Relaxed structures from a DFT study of O on S's site at the Zn core of the 30° Shockley partial in ZnS (F-43m)

They can include metastable forms and reference structures, such as a clean host or a free molecule. Learned potentials proposed many of the starting structures, and made any amorphous part.

The defect in the dipole's cell (OS287Zn288), relaxed in r2SCAN:
576
Lattice="20.4859 -18.6917 0.9476 19.2474 18.6917 -1.1336 0 0 15.2456" pbc="T T T"
Zn 12.667 9.679 -0.462
Zn 25.904 9.759 -0.523
S 12.688 12.04 -0.463
S 25.897 12.067 -0.484
S 21.557 5.829 -0.362
Zn 17.109 6.577 -0.362
Zn 23.739 6.624 -0.421
S 17.101 8.919 -0.397
S 23.717 8.944 -0.439
Zn 19.302 9.705 -0.391
S 19.315 12.041 -0.373
Zn 14.908 12.797 -0.388
Zn 21.521 12.839 -0.4
Zn 21.616 3.503 -0.281
S 21.551 15.17 -0.335
Zn 17.177 15.934 -0.299
Zn 19.613 0.385 -0.087
Zn 12.993 0.329 -0.021
S 28.728 -3.359 0.147
Zn 17.559 -2.728 0.092
Zn 24.193 -2.733 0.108
S 15.391 -3.518 0.169
Zn 28.727 -5.766 0.276
S 13.265 -6.658 0.359
Zn 11.035 -2.731 0.392
Zn 30.973 -2.768 0.538
Zn 8.856 -5.839 0.557
S 8.839 -3.544 0.641
S 35.437 -3.545 0.627
Zn 4.517 -2.709 0.746
S 31.181 -0.397 0.835
S 37.755 -0.415 0.758
Zn 35.585 0.379 0.799
S 4.58 -0.376 0.852
Zn 2.419 0.408 0.917
Zn 9.136 0.309 0.964
S 35.738 2.707 0.988
Zn 4.833 3.518 1.096
Zn 31.469 3.604 1.128
S 9.324 2.679 1.221
S 31.448 5.897 1.192
Zn 29.263 0.639 1.335
Zn 7.121 6.6 1.251
S 29.255 2.88 1.364
S 11.559 5.767 1.413
Zn 27.024 6.676 1.358
S 27.014 8.978 1.37
Zn 24.813 12.866 1.433
Zn 11.572 3.376 1.464
Zn 24.917 3.486 1.519
S 24.869 5.812 1.466
Zn 13.765 6.545 1.494
Zn 20.435 6.603 1.542
S 13.774 8.906 1.452
S 20.415 8.934 1.513
Zn 15.983 9.679 1.505
Zn 22.611 9.729 1.473
S 16.005 12.028 1.519
S 22.612 12.054 1.498
Zn 18.217 12.813 1.536
S 16.122 2.707 1.609
S 22.752 2.707 1.625
Zn 18.305 3.484 1.635
S 18.244 5.82 1.551
S 18.258 15.152 1.601
Zn 20.475 15.956 1.58
S 27.316 -0.387 1.721
S 20.764 -0.398 1.819
Zn 16.318 0.373 1.822
Zn 22.937 0.388 1.785
S 14.172 -0.41 1.89
S 23.081 -15.945 2.029
S 18.692 -3.504 2.003
S 25.364 -3.483 2.027
Zn 20.873 -2.729 1.982
Zn 18.703 -15.177 2.063
S 18.761 -12.846 2.131
S 25.374 -12.825 2.118
Zn 20.97 -12.055 2.103
S 20.987 -9.717 2.121
Zn 23.193 -8.943 2.126
S 16.558 -6.617 2.149
S 23.188 -6.599 2.089
Zn 18.746 -5.832 2.089
Zn 25.39 -5.837 2.125
Zn 14.26 -2.728 2.071
Zn 27.576 -2.742 2.056
Zn 14.412 -12.04 2.219
S 27.62 -9.725 2.188
Zn 16.586 -8.936 2.169
S 29.836 -6.58 2.205
S 14.393 -9.733 2.254
Zn 29.831 -8.961 2.272
Zn 12.159 -5.869 2.272
S 12.126 -3.583 2.261
Zn 9.971 -8.938 2.396
S 9.955 -6.638 2.445
Zn 32.068 -5.881 2.384
S 32.104 -3.517 2.443
Zn 34.347 -2.775 2.536
S 5.58 -3.51 2.638
Zn 7.795 -2.695 2.568
S 34.481 -0.427 2.706
Zn 38.871 0.389 2.674
S 1.309 -0.395 2.814
S 7.834 -0.388 2.75
Zn 5.704 0.406 2.764
Zn 32.358 0.431 2.755
Zn 34.698 3.522 2.908
S 5.928 2.747 3.003
S 32.483 2.738 3.018
Zn 8.199 3.439 3.112
Zn 30.353 6.681 3.113
S 8.217 5.814 3.165
S 10.447 8.931 3.245
Zn 28.125 3.643 3.281
S 28.146 5.926 3.259
Zn 10.442 6.553 3.3
Zn 12.663 9.678 3.349
Zn 25.906 9.758 3.287
S 12.684 12.039 3.347
S 25.899 12.066 3.326
S 12.765 2.672 3.413
S 14.91 5.804 3.412
S 21.565 5.823 3.446
Zn 17.109 6.577 3.45
Zn 23.749 6.612 3.377
S 17.1 8.92 3.415
S 23.722 8.935 3.367
Zn 19.302 9.704 3.42
S 19.314 12.041 3.439
Zn 14.905 12.795 3.423
Zn 21.521 12.838 3.412
S 26.021 2.732 3.458
Zn 14.954 3.453 3.493
Zn 21.628 3.496 3.527
S 21.55 15.169 3.477
Zn 17.176 15.931 3.514
Zn 26.167 0.427 3.643
S 19.454 2.711 3.55
S 10.935 -0.539 3.704
S 17.463 -0.398 3.739
S 24.039 -0.409 3.723
Zn 19.63 0.383 3.714
Zn 12.995 0.331 3.792
Zn 21.995 -15.171 3.939
S 22.011 -3.503 3.899
Zn 17.562 -2.725 3.902
Zn 24.203 -2.747 3.915
S 19.775 -15.967 3.963
S 22.06 -12.831 4.006
Zn 17.684 -12.053 4.045
Zn 24.279 -12.058 4.023
S 24.302 -9.709 4.035
Zn 19.882 -8.943 4.028
S 19.863 -6.61 3.997
S 26.524 -6.591 4.04
Zn 22.058 -5.841 3.987
S 15.394 -3.514 3.98
S 28.745 -3.434 4.011
S 15.48 -12.851 4.114
S 17.684 -9.727 4.07
Zn 26.517 -8.954 4.088
Zn 15.442 -5.83 4.057
Zn 28.734 -5.824 4.108
Zn 13.29 -8.952 4.169
S 13.267 -6.651 4.171
Zn 11.036 -2.73 4.203
S 11.082 -9.711 4.29
Zn 30.986 -2.778 4.349
Zn 8.857 -5.839 4.368
S 35.435 -3.548 4.441
S 8.84 -3.544 4.452
Zn 4.516 -2.71 4.558
S 31.177 -0.401 4.633
S 37.767 -0.418 4.576
Zn 35.603 0.379 4.624
S 4.578 -0.377 4.664
Zn 2.416 0.406 4.73
Zn 9.137 0.31 4.775
S 35.743 2.708 4.805
Zn 4.832 3.514 4.908
Zn 31.471 3.604 4.94
S 9.324 2.679 5.033
S 31.449 5.896 5.004
Zn 29.254 0.628 5.146
Zn 7.119 6.593 5.064
S 29.257 2.872 5.175
S 11.556 5.77 5.225
Zn 27.026 6.688 5.177
S 27.016 8.988 5.186
Zn 24.814 12.864 5.244
Zn 11.572 3.378 5.275
S 24.863 5.842 5.292
Zn 13.763 6.546 5.305
S 13.771 8.907 5.264
S 20.418 8.931 5.322
Zn 15.981 9.679 5.316
Zn 22.616 9.723 5.28
S 16.002 12.027 5.331
S 22.614 12.049 5.308
Zn 18.215 12.812 5.348
S 16.127 2.707 5.418
S 22.749 2.71 5.447
Zn 18.311 3.481 5.444
Zn 24.9 3.528 5.366
S 18.248 5.818 5.36
Zn 20.44 6.599 5.35
S 18.256 15.152 5.414
Zn 20.473 15.955 5.392
S 20.751 -0.401 5.641
S 27.317 -0.382 5.63
Zn 16.325 0.373 5.631
Zn 22.916 0.388 5.622
S 14.177 -0.408 5.7
S 23.079 -15.948 5.842
S 18.692 -3.506 5.815
S 25.357 -3.491 5.843
Zn 20.873 -2.733 5.792
Zn 18.707 -15.177 5.878
S 18.762 -12.846 5.945
S 25.372 -12.829 5.931
Zn 20.971 -12.056 5.916
S 20.986 -9.719 5.933
Zn 23.192 -8.946 5.938
S 23.185 -6.602 5.9
Zn 18.744 -5.833 5.901
Zn 25.388 -5.846 5.935
Zn 14.262 -2.726 5.882
Zn 27.561 -2.748 5.882
Zn 14.414 -12.04 6.031
S 27.618 -9.734 6.003
Zn 16.586 -8.936 5.981
S 16.557 -6.617 5.961
S 29.841 -6.604 6.036
S 14.393 -9.733 6.066
Zn 29.833 -8.979 6.091
Zn 12.161 -5.866 6.084
S 12.127 -3.58 6.073
Zn 9.973 -8.932 6.21
Zn 32.069 -5.887 6.198
S 9.956 -6.632 6.258
S 32.104 -3.523 6.261
S 5.58 -3.511 6.449
Zn 34.347 -2.778 6.351
Zn 7.795 -2.695 6.379
S 34.476 -0.429 6.519
Zn 38.87 0.387 6.495
S 1.308 -0.396 6.63
S 7.834 -0.388 6.561
Zn 5.704 0.405 6.575
Zn 32.349 0.425 6.563
Zn 34.695 3.519 6.722
S 5.928 2.747 6.815
S 32.479 2.732 6.83
Zn 8.2 3.439 6.924
Zn 30.353 6.678 6.926
S 8.217 5.814 6.979
Zn 28.124 3.639 7.095
S 28.146 5.922 7.072
Zn 10.442 6.553 7.116
S 10.446 8.932 7.069
Zn 25.906 9.759 7.104
S 25.899 12.067 7.14
S 12.765 2.672 7.222
S 14.91 5.804 7.222
Zn 23.744 6.62 7.205
S 17.101 8.919 7.224
S 23.72 8.941 7.185
Zn 12.663 9.678 7.163
Zn 19.303 9.703 7.228
S 12.682 12.039 7.165
S 19.315 12.039 7.248
Zn 14.904 12.795 7.238
Zn 21.522 12.836 7.22
S 26.018 2.735 7.287
Zn 14.955 3.453 7.301
Zn 21.625 3.499 7.347
S 21.562 5.825 7.261
Zn 17.11 6.576 7.258
S 21.551 15.168 7.287
Zn 17.173 15.932 7.327
S 19.452 2.711 7.365
S 10.934 -0.539 7.514
Zn 19.627 0.383 7.537
Zn 26.17 0.435 7.546
S 17.461 -0.399 7.554
S 24.043 -0.407 7.555
Zn 12.994 0.33 7.6
S 22.008 -3.503 7.711
Zn 17.562 -2.726 7.714
Zn 24.2 -2.747 7.732
S 19.774 -15.968 7.779
Zn 21.994 -15.172 7.752
S 22.059 -12.832 7.819
Zn 24.278 -12.059 7.836
S 24.3 -9.71 7.847
Zn 19.881 -8.944 7.84
S 19.862 -6.611 7.809
Zn 22.056 -5.841 7.799
S 15.394 -3.515 7.791
S 28.74 -3.439 7.831
S 15.479 -12.854 7.926
Zn 17.682 -12.055 7.857
S 17.682 -9.729 7.882
Zn 26.516 -8.955 7.9
S 26.521 -6.593 7.853
Zn 15.441 -5.831 7.87
Zn 28.73 -5.827 7.926
Zn 13.29 -8.954 7.981
S 13.267 -6.653 7.983
Zn 11.036 -2.73 8.015
S 11.082 -9.714 8.102
Zn 8.857 -5.839 8.181
Zn 30.98 -2.785 8.165
S 8.84 -3.543 8.264
S 35.432 -3.548 8.257
Zn 4.517 -2.711 8.368
S 31.166 -0.409 8.44
S 37.752 -0.417 8.393
Zn 35.581 0.375 8.448
S 4.58 -0.377 8.475
Zn 2.419 0.407 8.542
Zn 9.137 0.309 8.586
S 35.735 2.703 8.622
Zn 4.833 3.517 8.72
S 9.325 2.679 8.844
Zn 31.465 3.594 8.755
S 31.447 5.887 8.816
Zn 7.12 6.599 8.878
Zn 29.257 0.627 8.979
S 29.25 2.87 8.992
S 11.559 5.767 9.037
Zn 27.025 6.675 8.994
S 27.015 8.978 9
Zn 11.573 3.376 9.086
S 24.862 5.831 9.113
Zn 13.765 6.544 9.116
S 13.774 8.905 9.075
S 20.415 8.933 9.134
Zn 15.984 9.678 9.127
Zn 22.61 9.73 9.093
S 16.006 12.026 9.141
S 22.612 12.055 9.12
Zn 24.813 12.866 9.056
S 16.122 2.706 9.229
Zn 24.904 3.511 9.202
S 18.244 5.819 9.171
Zn 20.434 6.602 9.162
Zn 18.218 12.811 9.158
S 18.259 15.151 9.224
Zn 20.475 15.955 9.202
S 22.746 2.71 9.267
Zn 18.305 3.483 9.254
Zn 16.317 0.372 9.44
S 14.171 -0.411 9.51
S 20.761 -0.398 9.461
S 27.335 -0.379 9.535
Zn 22.931 0.392 9.454
S 18.69 -3.506 9.627
Zn 20.87 -2.731 9.604
S 23.081 -15.946 9.654
Zn 18.7 -15.179 9.691
S 25.373 -12.825 9.743
Zn 20.968 -12.056 9.728
S 20.985 -9.719 9.745
Zn 23.191 -8.945 9.749
S 23.184 -6.601 9.712
Zn 18.744 -5.834 9.714
Zn 25.385 -5.839 9.744
S 25.354 -3.486 9.656
Zn 14.26 -2.729 9.693
Zn 27.563 -2.745 9.698
S 18.759 -12.848 9.758
Zn 14.41 -12.044 9.842
S 27.619 -9.726 9.817
Zn 16.585 -8.938 9.793
S 16.557 -6.619 9.773
S 14.392 -9.737 9.877
Zn 29.829 -8.962 9.91
S 29.831 -6.579 9.867
Zn 12.159 -5.87 9.896
S 12.126 -3.584 9.884
Zn 9.971 -8.938 10.023
Zn 32.066 -5.884 10.015
S 9.955 -6.638 10.07
S 32.096 -3.519 10.08
Zn 34.34 -2.778 10.166
Zn 7.795 -2.694 10.191
S 5.58 -3.51 10.261
S 34.437 -0.428 10.343
Zn 38.871 0.388 10.302
S 1.309 -0.396 10.439
S 7.834 -0.388 10.372
Zn 5.705 0.406 10.386
Zn 32.292 0.405 10.399
Zn 34.68 3.511 10.537
S 5.929 2.748 10.626
S 32.463 2.713 10.648
Zn 8.201 3.44 10.735
Zn 30.345 6.664 10.738
S 8.219 5.815 10.79
Zn 28.11 3.609 10.927
S 28.141 5.895 10.888
Zn 10.444 6.552 10.925
S 10.45 8.93 10.876
Zn 25.904 9.76 10.913
S 12.764 2.67 11.034
S 14.91 5.803 11.034
Zn 23.736 6.628 11.012
S 17.101 8.919 11.036
S 23.716 8.947 10.995
Zn 12.667 9.678 10.974
Zn 19.303 9.704 11.041
S 12.689 12.038 10.973
S 25.898 12.068 10.95
Zn 14.91 12.795 11.047
Zn 21.521 12.839 11.033
S 26.018 2.675 11.117
Zn 14.953 3.452 11.113
S 21.556 5.828 11.072
Zn 17.109 6.576 11.071
S 19.315 12.04 11.06
S 21.552 15.17 11.099
Zn 17.177 15.932 11.136
S 19.443 2.712 11.175
Zn 21.614 3.503 11.159
S 10.934 -0.54 11.325
Zn 19.612 0.385 11.341
S 17.45 -0.402 11.362
S 24.066 -0.406 11.392
Zn 12.993 0.329 11.413
S 22.003 -3.503 11.522
Zn 17.558 -2.728 11.525
Zn 24.187 -2.743 11.543
Zn 26.223 0.356 11.517
S 19.777 -15.967 11.589
Zn 21.996 -15.168 11.563
S 22.062 -12.828 11.63
Zn 24.28 -12.051 11.648
S 19.864 -6.612 11.622
Zn 22.059 -5.84 11.612
S 15.391 -3.519 11.603
S 15.47 -12.861 11.739
Zn 17.675 -12.058 11.67
S 17.68 -9.732 11.694
S 24.304 -9.7 11.659
Zn 19.88 -8.944 11.652
Zn 26.518 -8.939 11.713
S 26.522 -6.571 11.666
Zn 15.438 -5.835 11.681
S 28.714 -3.36 11.676
Zn 13.285 -8.961 11.793
S 13.264 -6.659 11.794
Zn 28.718 -5.773 11.755
Zn 11.035 -2.731 11.827
S 11.078 -9.727 11.914
Zn 8.856 -5.839 11.992
Zn 30.977 -2.763 11.981
S 8.84 -3.544 12.076
S 35.437 -3.548 12.065
Zn 4.517 -2.709 12.18
S 37.755 -0.416 12.198
Zn 35.587 0.377 12.247
S 4.58 -0.376 12.287
S 31.031 -0.395 12.283
Zn 9.137 0.309 12.398
Zn 2.419 0.408 12.352
S 35.74 2.706 12.428
Zn 4.834 3.519 12.531
Zn 31.413 3.541 12.567
S 31.422 5.845 12.626
S 9.325 2.679 12.656
Zn 7.121 6.601 12.687
Zn 28.977 0.464 12.784
S 29.204 2.737 12.809
S 11.559 5.767 12.848
Zn 27.022 6.68 12.797
S 27.013 8.98 12.807
Zn 11.573 3.376 12.898
S 24.856 5.842 12.915
Zn 13.765 6.544 12.928
S 13.776 8.905 12.887
S 20.414 8.935 12.947
Zn 15.984 9.678 12.939
Zn 22.61 9.73 12.907
S 22.612 12.055 12.932
Zn 24.813 12.866 12.867
S 16.12 2.706 13.042
Zn 24.895 3.531 12.983
S 18.243 5.819 12.984
Zn 20.433 6.604 12.976
S 16.007 12.027 12.953
Zn 18.219 12.812 12.97
S 18.26 15.152 13.035
Zn 20.476 15.956 13.014
S 22.739 2.712 13.07
Zn 18.302 3.483 13.068
O 27.29 -0.358 13.212
S 14.17 -0.412 13.323
S 20.732 -0.403 13.264
Zn 16.316 0.372 13.254
Zn 22.888 0.388 13.252
S 18.686 -3.51 13.439
Zn 20.866 -2.733 13.418
S 23.082 -15.945 13.464
Zn 18.704 -15.175 13.5
Zn 20.973 -12.048 13.538
S 23.208 -6.573 13.523
Zn 18.74 -5.838 13.524
S 25.383 -3.415 13.462
Zn 14.26 -2.73 13.505
Zn 27.51 -2.457 13.461
S 18.763 -12.843 13.567
S 25.375 -12.823 13.553
S 20.995 -9.709 13.556
S 27.621 -9.723 13.625
Zn 16.576 -8.947 13.604
Zn 23.201 -8.924 13.561
S 16.553 -6.626 13.584
Zn 25.413 -5.791 13.559
Zn 14.387 -12.065 13.654
S 14.383 -9.753 13.688
Zn 29.833 -8.964 13.713
S 29.844 -6.584 13.656
Zn 12.158 -5.87 13.707
S 12.125 -3.585 13.695
Zn 9.97 -8.938 13.832
Zn 32.075 -5.877 13.82
S 9.954 -6.638 13.88
S 32.106 -3.515 13.883
Zn 34.346 -2.771 13.971
Zn 7.795 -2.694 14.002
S 5.58 -3.51 14.072
S 34.441 -0.421 14.13
Zn 38.872 0.39 14.109
S 1.31 -0.395 14.249
S 7.834 -0.388 14.184
Zn 5.705 0.407 14.197
Zn 32.298 0.422 14.168
Zn 34.684 3.518 14.339
S 5.929 2.748 14.437
S 32.469 2.726 14.452
Zn 8.201 3.44 14.546
Zn 30.347 6.667 14.543
S 8.219 5.815 14.6
Zn 28.118 3.62 14.698
S 28.143 5.903 14.687
Zn 10.444 6.553 14.736
S 10.451 8.931 14.683
S 12.764 2.67 14.847
S 14.91 5.803 14.846
Zn 26.26 0.326 14.869
S 26.035 2.661 14.852
Zn 14.953 3.452 14.927
S 19.444 2.712 14.987
S 10.934 -0.54 15.137
S 24.082 -0.402 15.129
S 17.451 -0.401 15.176
S 22.009 -3.5 15.333
S 19.777 -15.966 15.398
Zn 21.996 -15.167 15.373
S 22.063 -12.827 15.44
S 19.866 -6.61 15.431
Zn 22.061 -5.838 15.421
S 15.473 -12.855 15.547
Zn 17.677 -12.055 15.478
Zn 24.281 -12.05 15.457
S 17.682 -9.729 15.503
S 24.306 -9.699 15.468
Zn 19.882 -8.942 15.462
Zn 26.521 -8.936 15.52
S 26.529 -6.567 15.472
Zn 15.438 -5.834 15.492
Zn 13.286 -8.96 15.602
S 11.079 -9.724 15.722
